ZrO$_2$:Ba (Pca2₁, 9.38% cation-site substitution, 4.69% of O sites vacant for charge balance), stress-free, one quasi-random Zr29Ba3O61 cell, lowest unconstrained path found for polarization reversal in 32 formula units
functional: r2SCAN+rVV10
remark: the polar phase is strongly distorted; the saddle is unconfirmed
volume per cation site (at the transition state): 34.91 Å³
calculated band gap (at the transition state): 3.99 eV

InGaZnO$_4$ (space group P2/m), Sn$_\text{In}$-Vac$_\text{Ga}$, Ga and Zn ordered in rows, charge -1, spin 1/2, on the In site with 6 O at a mean 2.19 Å, about C1 symmetry, nucleus: Zn with 4 O at 1.95 to 2.01 Å, 1.98 Å from the atom with the most spin
functional: r2SCAN on HSE06 geometries
remark: the isotropic part lacks core polarization
isotropic ⁶⁷Zn hyperfine coupling a: -19.6 MHz
axial ⁶⁷Zn hyperfine coupling b (A∥ = a + 2b): -2.55 MHz

sapphire (Al$_2$O$_3$), La$_\text{Al}$-Vac$_\text{O}$, charge 0, atom: O with 4 Al at 1.88 to 2.10 Å and 1 La at 2.78 Å, 2.6 Å from the defect
functional: r2SCAN
remark: the vacancy's electrons may be shared out unevenly
Bader charge of O (ground state): -1.67 e
change in the Bader charge of O (from the perfect crystal): 0.00 e

gaseous CH3N(CH3)CH2CH2NCH2
functional: PBE0-D3(BJ)
shortest C-H distance: 1.090 Å
longest C-H distance: 1.10 Å
shortest C-N distance: 1.260 Å
longest C-N distance: 1.45 Å
C-C distance: 1.52 Å

H_i defect in amorphous Ga-Zn oxide, cation ratio Ga:Zn = 1:5, 150-atom sample no. 3
functional: DD-PBE0 + transition-state theory with r2SCAN prefactors
remark: a learned potential made the glass; the activation energy is too high, to judge by measurements
log10 of the defect's diffusivity in cm²/s (charge +1, at 100 °C): -15.1
log10 of the defect's diffusivity in cm²/s (charge +1, at 200 °C): -12.1
log10 of the defect's diffusivity in cm²/s (charge +1, at 300 °C): -10.3
log10 of the defect's diffusivity in cm²/s (charge +1, at 400 °C): -9.0

Au (space group Fm$\bar{3}$m), freestanding 2.38 nm thick membrane with (111) surface orientation, made, 10 atomic layers
functional: r2SCAN
remark: this method missed its lab check on elements' work functions
work function: 5.15 eV

the reaction SiClF* → SiCl* + F* on Ni/Si-terminated NiSi(111)
functional: optB88-vdW//rev-vdW-DF2
remark: not checked against measurements
reaction energy (each species adsorbed separately): -0.66 eV

SiCl$_4$* → SiCl$_3$* + Cl* on the Si/Ti-terminated C54-TiSi$_2$(131) surface (lattice parameters a < b < c)
functional: harmonic transition-state theory on rev-vdW-DF2
remark: this method missed its lab check on barriers
log10 of the forward rate constant in s⁻¹ (200 °C): 12.2
log10 of the forward rate constant in s⁻¹ (300 °C): 12.4
log10 of the forward rate constant in s⁻¹ (400 °C): 12.5
log10 of the backward rate constant in s⁻¹ (300 °C, per site at unit coverages): -10.3
log10 of the reaction probability per collision from the gas (300 °C): 0.0

a-Si$_3$N$_4$ surface bearing 4.3 NH$_2$ groups and 4.3 NH groups per nm², reaction N-H* + MoCl5 → N-MoCl4* + HCl at a full inhibitor layer of CF3COOH (bound by CF3COOH + NH2* → C2O2F3* + NH3; 3.4 per nm²), 1.16 nm² cell, gas at 10 Pa
functional: transition-state theory on HSE06-D3(BJ)//r2SCAN+rVV10
remark: not checked against measurements; its edge-sharing tetrahedra may be unusually reactive; one patch of a glass that a learned potential made; the slab has a lower form; with estimated vibrations
log10 of the net rate per site in s⁻¹, ignoring competing reactions (250 °C): -17.4
log10 of the net rate per site in s⁻¹, ignoring competing reactions (400 °C): -14.0
log10 of the net rate per site in s⁻¹, ignoring competing reactions (550 °C): -11.8

hydroxylated α-cristobalite SiO$_2$(101) (4.9 OH/nm², single silanols), etch step (*CH2)(*O)2SiF + HF(g) → (*CH2)(*O)SiF2 + *OH (HF breaking the Si-O back bond; CH2 in place of one of the site's O neighbours), 1.63 nm² cell
functional: HSE06-D3(BJ)//r2SCAN+rVV10 with a CCSD(T) cluster correction
remark: r2SCAN+rVV10 missed its lab check on barriers
activation barrier (from the adsorbed state): 1.82 eV
transition-state energy (relative to the separated reactants): 1.15 eV
reverse barrier: 0.92 eV

gaseous Zr(SiH3)Cl3⁻, doublet, anion of: trichloro(silyl)zirconium
functional: ωB97X-D3(BJ)
zero-point energy: 0.722 eV
lowest harmonic wavenumber: 45 cm-1
highest harmonic wavenumber: 2116 cm-1

clean (110) facet of W, reaction Mo(NtBu)2(NMe2)2 → Mo(NtBu)(NMe2)2* + NtBu* (Mo(NtBu)2(NMe2)2 = bis(tert-butylimido)bis(dimethylamido)molybdenum) at a full inhibitor layer of bis(dimethylamino)dimethylsilane (bound by SiMe2(NMe2)2 → SiC4H12N* + C2H6N*; 1.3 per nm²), 1.48 nm² cell
functional: r2SCAN+rVV10
remark: not checked against measurements; from a constrained structure, not a true saddle; the inhibitors move aside, over an unknown barrier
transition-state energy (relative to the separated reactants): 3.91 eV
activation barrier (from the adsorbed state): 4.68 eV
shift of the transition-state energy by the inhibitor (inhibited less uninhibited surface, each at its best site): 9.08 eV

wet-etch step in which aqueous HF$_2$⁻ breaks the Ge-Si bond of the SiGe cluster model Ge(SiH$_3$)$_3$-SiH$_3$, 3 further explicit waters, etchant at 1 mol/L, direct path with no adduct
functional: LC-ωPBE-D3(BJ)/SMD//B3LYP-D4
remark: this method missed its lab check; the change with temperature is unreliable; ωB97M-V's barriers for Ge and SiGe are far above those from measured etch rates
log10 of the Eyring rate per bond in s⁻¹ (80 °C, 1 mol/L of etchant): -17.3

elementary step CH$_3$CHCH* → CH$_3$CCH* + H* on Si-terminated MoSi$_2$(10$\bar{1}$1) (hexagonal phase)
functional: harmonic transition-state theory on r2SCAN+rVV10//rev-vdW-DF2
remark: the same calculation in rev-vdW-DF2 missed its lab check on barriers
log10 of the forward rate constant in s⁻¹ (200 °C): 5.4
log10 of the forward rate constant in s⁻¹ (300 °C): 6.7
log10 of the forward rate constant in s⁻¹ (400 °C): 7.6
log10 of the backward rate constant in s⁻¹ (300 °C, per site at unit coverages): 3.7

Al$_2$O$_3$ on (0001) Al$_{0.25}$Ga$_{0.75}$N, O vacancy (charge 0; 3.2 Å into the amorphous Al2O3 from the interface at the N face (000-1) of Al0.25Ga0.75N; nearest its centre are Al at 1.7 Å, Al at 2.2 Å and Al at 2.3 Å) in a stack
functional: PBEsol on HSE06 geometries
remark: atoms' shifts narrowly missed their lab check; one small model of the interface; the glass has partly ordered
initial-state O 1s binding-energy shift caused by the defect (one atom 3.3 Å from the defect's centre, the lower in value of 2 sorts there): -0.09 eV
initial-state O 1s binding-energy shift caused by the defect (one atom 3.3 Å from the defect's centre, the higher in value of 2 sorts there): 0.00 eV
initial-state Al 2p binding-energy shift caused by the defect (one atom 3.4 Å from the defect's centre): 0.12 eV

wurtzite-structure AlN containing 16.7 at.% zinc and 16.7 at.% silicon relative to total cations, (0001) film at +1% biaxial strain, one quasi-random Al32Zn8Si8N48 cell
functional: PBEsol
remark: the same calculation in HSE06 missed its lab check
calculated band gap (counting any defect levels): 2.48 eV

bare W(110) vs. amorphous Si$_3$N$_4$ (4.3 nm⁻² NH$_2$, 4.3 nm⁻² NH), initial uptake of MoCl5 after the inhibitor iodoethane (100 Pa; a full layer wherever it stays), precursor at 10 Pa
functional: transition-state theory on rev-vdW-DF2//r2SCAN+rVV10 (no better than guessing on published processes)
remark: this method missed its lab check on sticking probabilities; first steps on ideal surfaces, not a film's selectivity; one patch of a glass that a learned potential made; the slab has a lower form; this approach missed its lab check on selectivity; uptake on Si3N4 may be too high; uptake on W(110) is rough
log10 of the uptake rate on W(110) over that on Si3N4 (250 °C): 0.0

fifth transition state in the aqueous cleavage of the Si-N bond of SiF3-NHSiH3 (a cluster model of silicon nitride) by acetic acid, 3 further explicit waters, etchant at 1 mol/L, associative path; at this point: Si-N breaks
functional: ωB97M-V/SMD//B3LYP-D4
Si-N Wiberg bond order (bond to the leaving group): 0.05
intrinsic atomic orbital charge on the central Si: 2.00 e
intrinsic atomic orbital charge on the leaving N: -1.02 e

the reaction cyclo[CH(CH3)CH2CH2CH2CH2]* → cyclo[C(CH3)CH2CH2CH2CH2]* + H* on Ir(111)
functional: RPBE//rev-vdW-DF2
remark: the reactant is unbound in this method, so this means little
activation barrier from the adsorbed reactant: 1.14 eV

diamond cubic Si, B$_\text{Si}$-S$_\text{Si}$, charge 0, C3v symmetry, atom: the defect's B, with 3 Si as neighbours
functional: r2SCAN
single-atom (Einstein) wavenumber (stiffest axis, with all other atoms held): 644 cm-1
single-atom (Einstein) wavenumber (middle axis, with all other atoms held): 634 cm-1
single-atom (Einstein) wavenumber (softest axis, with all other atoms held): 314 cm-1

organosilicate glass (SiCOH) with 25% of its bridges as Si-CH$_2$-Si (Si$_{32}$C$_{16}$O$_{48}$H$_{32}$ model), one NH3 molecule, at one cell's lowest site, centred 2.43 Å from the nearest atom of the undisturbed glass, closest contact H to O 2.31 Å
functional: PBE0-D3(BJ) on r2SCAN+rVV10 geometries
remark: not checked against measurements; the glass is a bond-switching model
solution energy (from the free gas, negative if bound): -0.50 eV

isolated system of one neutral sulfur atom and one neutral scandium atom, lowest electronic state found, relative to the separate atoms
functional: scalar-relativistic ωB97M-V
remark: not checked against measurements
interaction energy (0.15 Å apart): 11588.2 eV
interaction energy (0.2 Å apart): 6648.3 eV
interaction energy (0.25 Å apart): 4244.9 eV
interaction energy (0.3 Å apart): 2888.9 eV
interaction energy (0.35 Å apart): 1977.8 eV
interaction energy (0.4 Å apart): 1396.4 eV

conversion of the ring species cyclo[CH$_2$CH$_2$CHCHCH$_2$CHCHCH]* to cyclo[CCH$_2$CH$_2$CHCHCHCH$_2$CH]* with release of H* onto Al/Ir-terminated IrAl(110)
functional: r2SCAN+rVV10//rev-vdW-DF2
remark: the same calculation in rev-vdW-DF2 missed its lab check
activation barrier from the adsorbed reactant: 0.38 eV

isolated system of one neutral selenium atom and one neutral mercury atom, lowest electronic state found, classical scattering by the repulsive part of the potential, by centre-of-mass energy
functional: scalar-relativistic CCSD(T)
remark: not checked against measurements
momentum-transfer cross section (at 100 eV): 4.95 Å²
momentum-transfer cross section (at 300 eV): 3.25 Å²
momentum-transfer cross section (at 1000 eV): 1.87 Å²
momentum-transfer cross section (at 3000 eV): 1.02 Å²

gas-phase dissociative ionization e⁻ + ZrCl3(NMe2) → ZrCl2(NMe2) + Cl⁺ + 2 e⁻
functional: PBE0-D3(BJ)//ωB97X-D3(BJ)
remark: not checked against measurements
thermochemical threshold energy at 0 K: 17.93 eV

gas-phase dissociative electron attachment e⁻ + c-C4H6F2 → C4H5F2⁻ (SMILES FC1(F)[CH]CC1) + H, parent molecule: 1,1-difluorocyclobutane
functional: PBE0-D3(BJ)//ωB97X-D3(BJ)
remark: not checked against measurements
thermochemical threshold energy at 0 K: 3.18 eV

reaction AlH2(EtCp)* → AlH2* + (EtCp)* on Al-terminated RuAl(100)
functional: rev-vdW-DF2
remark: this method missed its lab check
activation barrier from the adsorbed reactant: 0.73 eV
energy of the transition state relative to the gas-phase reactant: -1.90 eV

amorphous mixed oxide of indium, gallium and zinc in the atomic proportions 2:1:1, O atom (neighbours Ga at 1.84 Å (which has 4 O), Zn at 1.94 Å (3 O), In at 2.10 Å (6 O); 2.87 Å from the defect) at interstitial H (charge -1; as H on metal; nearest metals Zn at 1.6 Å, Zn at 1.7 Å, In at 2.6 Å, Ga at 2.9 Å and Zn at 3.2 Å)
functional: LAK on r2SCAN geometries
remark: such values missed their lab check; a learned potential made the glass; usually not the lowest form at this charge; includes a lasting rearrangement of the glass; the sign means little, as η is near 1
quadrupole coupling C_Q of ¹⁷O: 3.93 MHz
field-gradient asymmetry η: 0.98

displacement of one H$_2$O from aqueous [Ru(H$_2$O)$_6$]³⁺ by S$_2$O$_3$²⁻ to form [Ru(S$_2$O$_3$)(H$_2$O)$_5$]⁺, ligand, in any protonation state: thiosulfate
functional: ωB97M-V/C-PCM//B3LYP-D4 with no outer waters
remark: the same calculation in ωB97M-V/SMD missed its lab check
log10 of the binding constant at 25 °C: 37.5

hydrogenated amorphous silicon nitride (SiN:H) with 20% H (modelled as Si44N62H26), reaction Si-H + HBr → Si-Br + H2 of one molecule with one Si-H bond, at one 1.48 Å bond picked for a low transition state, with the attacked Si bonded to H at 1.48, N at 1.74, N at 1.75 and N at 1.78 Å, and the leaving H to 1 Si
functional: rev-vdW-DF2 on r2SCAN+rVV10 geometries
remark: the same calculation in r2SCAN+rVV10 missed its lab check on reaction energies; the glass is a bond-switching model
reaction energy (from the free gas and the empty glass, with the by-product removed to the gas, negative if favourable): -0.83 eV

gas-phase reaction Cd(OtBu)2 → Cd(OH)(OtBu) + Me2C=CH2
functional: PBE0-D3(BJ)
magnitude of the transition state's imaginary frequency: 1498 cm-1
C-H distance in the transition state (breaking bond): 1.510 Å
O-C distance in the transition state (breaking bond): 1.734 Å
O-H distance in the transition state (forming bond): 1.143 Å

gas-phase ion-pair formation e⁻ + MgMe(NH2) → MgMe⁺ + NH2⁻ + e⁻
functional: r2SCAN-D4//ωB97X-D3(BJ)
remark: not checked against measurements
thermochemical threshold energy at 0 K: 9.56 eV